First-principles data

| Formula | Case | expt. | Theory | Remark | Result |
|---|---|---|---|---|---|
| hexagonal CuScO₂ (101̄0)/MoSi2-type OsAl₂ (001) | - | - | r2SCAN+rVV10 with HSE06 band edges | - | valence-band edge of the film above that of the substrate -1.51 eV; conduction-band edge of the film above that of the substrate 1.11 eV |
| Si (001)/Ir₂Si interface, with interfacial Ag | - | - | DFT (r2SCAN) | - | specific interfacial energy 0.14 J/m² |
| Fm-3m ZrO2(111), distorted by relaxation, on graphene | - | - | r2SCAN+rVV10 | it rests on a soft mode; this method missed its lab check | static relative permittivity of the film normal to the interface 35.7 |
| Pd substituting for Ni at the NiSi(101)/Si(111) interface | impurity sheet density 1.95×10¹⁴ cm⁻² | - | DFT (r2SCAN) | a nearly equal site gives another shift; an idealized interface; this method failed its lab check | electron Schottky barrier height 0.37 eV; valence-band Schottky barrier 0.41 eV |
| hexagonal BeO (101̄0) deposited on monoclinic BiSe₂ (101̄) | - | - | r2SCAN+rVV10 | - | work of separation 0.49 J/m²; smallest cross-interface atomic separation 2.41 Å; interfacial dipole shift -0.02 eV |
| InGaAs₂ (001)/Yb₃Ge₅ interface | - | - | r2SCAN with HSE06 band edges | this method failed a lab check: a barrier's change between two contacts on one III–V crystal; this method failed a lab check: a barrier's change between two nitrides or other such compounds on Si or Ge | n-type Schottky barrier -0.48 eV; p-type Schottky barrier 0.99 eV |
| antifluorite Rh₂P (100) on tetragonal CaHI (001) | - | - | r2SCAN+rVV10 with HSE06 band edges | this method failed a lab check: a barrier's change between two metals on one substrate | n-type Schottky barrier 1.07 eV; p-type Schottky barrier 2.84 eV |
| SiGe (110)/Zr₂Ni interface | - | - | DFT (r2SCAN) | - | specific interfacial energy -0.43 J/m² |
| P4/nmm SnO(001) on Fdd2 Ag2O3(010) | - | - | r2SCAN+rVV10 | - | work of separation 3.88 J/m²; smallest cross-interface atomic separation 1.97 Å; interfacial dipole shift -1.88 eV |
| Ta (110) deposited on Zr-terminated CaZrO₃ (010) (orthorhombic perovskite structure) | - | - | r2SCAN+rVV10 with HSE06 band edges | - | n-type Schottky barrier 1.46 eV |
| InP (001)/Au interface | - | Au on InP: Schottky barrier for electrons 0.5 eV (single crystal, (110) face, in situ cleaved, n-type, UPS), Schottky barrier for holes 0.77 eV (interface Fermi level relative to valence-band maximum) | r2SCAN with HSE06 band edges | this method failed a lab check: a barrier's change between two contacts on one III–V crystal; this method failed a lab check: a barrier's change between two nitrides or other such compounds on Si or Ge | n-type Schottky barrier 0.50 eV; p-type Schottky barrier 0.84 eV |
| pyrochlore La₂Zr₂O₇ (110)/sulvanite-type Cu₃VSe₄ (110) | - | - | r2SCAN+rVV10 with HSE06 band edges | - | valence-band edge of the film above that of the substrate -2.29 eV; conduction-band edge of the film above that of the substrate 1.56 eV |
| ML GaSe contacted by Cr (110) | - | - | r2SCAN+rVV10 with HSE06 band edges | this method failed a lab check: a barrier's change between two contacts, against spectra | n-type Schottky barrier 0.925 eV; p-type Schottky barrier 2.063 eV |
| tetragonal TiSb₂ (110) deposited on α-SnWO₄ (010) | - | - | r2SCAN+rVV10 | - | smallest cross-interface atomic separation 2.89 Å; interfacial dipole shift 0.17 eV |
| Fm-3m Pb(110) on F-43m TiPtGe(110) | - | - | r2SCAN+rVV10 | - | smallest cross-interface atomic separation 2.90 Å; interfacial dipole shift -0.25 eV |
| cubic C (110) deposited on orthorhombic LaYO₃ (001) | - | - | r2SCAN+rVV10 | - | smallest cross-interface atomic separation 1.35 Å |
| Cr (110) deposited on La₂O₃ (0001) (A-type sesquioxide structure) | - | - | r2SCAN+rVV10 | this method failed a lab check: a work of adhesion's change between two substrates | work of separation 1.70 J/m²; metal–substrate work of adhesion Wa (not exceeding 2σ_metal) 1.70 J/m²; Young–Dupré contact angle 117 degrees |
| tetragonal Nb₃Si (100) deposited on cubic SnTe (100) | - | - | r2SCAN+rVV10 | this method failed a lab check: work of separation | work of separation 2.25 J/m² |
| IrSn electrode on ZrO₂ | - | - | DFT (r2SCAN) | a learned potential made the glass | vacuum WF of the gate electrode with the dielectric removed 4.406 eV; work per unit area to separate the interface without relaxation 0.418 J/m² |
| Cr (110) deposited on Ga₂O₃ (100) (β-gallia structure) | - | - | r2SCAN+rVV10 with HSE06 band edges | - | n-type Schottky barrier 0.13 eV |
| interface between Sc₂Ti₂O₇ and Si | - | - | DFT (r2SCAN) | a learned potential made the glass; this method failed its lab check | density of the dielectric 3.441 g/cm3; electronic dielectric constant of the gate insulator 4.305 |
| Pt (001) deposited on LaAlO₃ (101̄4) (rhombohedral perovskite structure) | - | - | r2SCAN+rVV10 | - | equilibrium interfacial distance d0 1.61 Å |
| L10 NbIr (110) on hexagonal Li₃P (101̄0) | - | - | r2SCAN+rVV10 with HSE06 band edges | this method failed a lab check: a barrier's change between two metals on one substrate | n-type Schottky barrier -0.25 eV; p-type Schottky barrier 1.53 eV |
| GaN (0001)/Co interface | - | - | r2SCAN with HSE06 band edges | this method failed its lab check | n-type Schottky barrier 1.25 eV; p-type Schottky barrier 1.90 eV |
| H-terminated diamond (001)/NiSb interface | - | - | DFT (r2SCAN) | - | specific interfacial energy 0.79 J/m² |
| In0.375Al0.625As0.4375Sb0.5625/Al0.25Ga0.75Sb on GaSb(001) | - | - | HSE06 + spin-orbit coupling | - | conduction-band edge of the second layer above that of the first layer 0.076 eV; valence-band edge of the first layer above that of the second layer -0.402 eV; calculated Eg(first layer) 1.206 eV; calculated Eg(second layer) 0.880 eV |
| β-Al₀.₅In₀.₂₅Ga₁.₂₅O₃/β-Al₁.₂₅In₀.₂₅Ga₀.₅O₃ on a (2̄01) β-Ga₂O₃ substrate | - | - | a dielectric-dependent hybrid + spin-orbit coupling | this method failed a lab check: barrier for holes | valence-band edge of the first layer above that of the second layer 0.297 eV |
| TiN (001) deposited on Sn-terminated Zr₂SnC (0001) (211 MAX structure) | - | - | r2SCAN+rVV10 | - | work of separation 1.87 J/m²; metal–substrate work of adhesion Wa (not exceeding 2σ_metal) 1.87 J/m²; Young–Dupré contact angle 87 degrees; equilibrium interfacial distance d0 2.92 Å |
| monolayer PdSe2 on Rh(111) | - | - | r2SCAN+rVV10 with HSE06 band edges | the sheet didn't stay whole; this method failed a lab check: a barrier's change between two contacts, against spectra | n-type Schottky barrier 1.016 eV; p-type Schottky barrier 1.229 eV |
| F-43m GaSb(110) on F-43m GaN(110) | - | - | r2SCAN+rVV10 | - | work of separation 1.20 J/m²; smallest cross-interface atomic separation 2.01 Å; interfacial dipole shift 0.17 eV |
| In on O-terminated diamond(111) | - | - | r2SCAN with HSE06 band edges | this method failed its lab check | n-type Schottky barrier 4.15 eV; p-type Schottky barrier 1.14 eV |
| C in place of Si at the interface of HfSi2(010) on Si(001) | 1.69×10¹⁴ per cm² | - | DFT (r2SCAN) | another sort of site lies lower; a lone dopant may differ; an idealized interface; this method failed its lab check | n-SBH shift relative to the undoped interface 0.12 eV |